DFT results

Q: What does r²SCAN+rVV10 give for a two-dimensional (2D) nanosheet of MoSTe (#160) (1 layer)?
A: The E_f is -0.53 eV per atom.

Task: estimate the vdW-DF-cx result for MnBi2Te4 (#166).
Answer: E_f -0.15 eV per atom

Task: estimate the GGA-PBE result for SrFe2As2 (I4/mmm) (remark: doubtful).
Answer: E_f -0.51 eV per atom

Q: What does GGA-PBEsol give for GeSi9 (#160)?
A: The E_f is 0.01 eV per atom.

Task: estimate the LDA result for molybdenum sulfide selenide (#12) (remark: doubtful: it includes the strain energy of another functional's geometry).
Answer: E_f -0.90 eV per atom

Q: What does GGA-PBEsol give for Sn2S3Se (#166)?
A: The E_f is -0.41 eV per atom.

Q: What does LDA give for SnPb2Si3Ge6 (P31m) (remark: doubtful: it includes the strain energy of another functional's geometry)?
A: The E_f is 0.21 eV per atom.

Task: estimate the vdW-DF result for a two-dimensional (2D) nanosheet of CuSnO2 (#99) (1 layer) (remark: doubtful: it includes the strain energy of another functional's geometry).
Answer: E_f -0.82 eV per atom

Task: estimate the r²SCAN result for Ga3AsSb2 (Cmc21) (remark: doubtful: it includes the strain energy of another functional's geometry).
Answer: E_f -0.27 eV per atom

Task: estimate the GGA-PBEsol result for Al3GaO6 (R3).
Answer: E_f -2.80 eV per atom

Q: What does revTPSS give for Ge3Si3N8 (#44) (remark: doubtful: it includes the strain energy of another functional's geometry)?
A: The E_f is -0.50 eV per atom.

Q: What does MACE-MPA-0 (machine-learned potential) give for InScO3 (#12)?
A: The E_f is -2.65 eV per atom.

Task: estimate the PET-OMAD-S+D3(BJ) (machine-learned potential) result for Cs4Pb4Br11Cl (Pm).
Answer: E_f -1.54 eV per atom

Task: estimate the PBE+D3(BJ) result for a two-dimensional (2D) nanosheet of PdNb2O3S3 (#8) (1 layer).
Answer: E_f -1.31 eV per atom

Task: estimate the WC result for FeCoB2 (#31) (remark: doubtful: it includes the strain energy of another functional's geometry).
Answer: E_f -0.44 eV per atom

Q: What does LDA give for In2GaAlAs4 (#6)?
A: The E_f is -0.28 eV per atom.

Q: What does AM05 give for CoPtCu (#156) (remark: doubtful: it includes the strain energy of another functional's geometry)?
A: The E_f is 0.05 eV per atom.

Task: estimate the vdW-DF-C09 result for InGaSe2 (P3m1) (remark: doubtful: it includes the strain energy of another functional's geometry).
Answer: E_f -0.53 eV per atom

Task: estimate the GGA-PBE result for GaAl4AsP4 (#82) (remark: doubtful: it includes the strain energy of another functional's geometry).
Answer: E_f -0.55 eV per atom

Q: What does GGA-PBEsol give for Sn2Pb2SiGe5 (C2)?
A: The E_f is 0.14 eV per atom.

Task: estimate the GGA-PBE result for Zr3TiN2 (#38).
Answer: E_f -1.23 eV per atom

Task: estimate the r²SCAN result for Ta5NbN6 (#189).
Answer: E_f -1.37 eV per atom

Task: estimate the LDA result for Cs3Sn2PbI9 (#164) (remark: doubtful: it includes the strain energy of another functional's geometry).
Answer: E_f -1.24 eV per atom

Task: estimate the MACE-MPA-0 (machine-learned potential) result for Zr3Ti4NbN8 (Pm).
Answer: E_f -1.62 eV per atom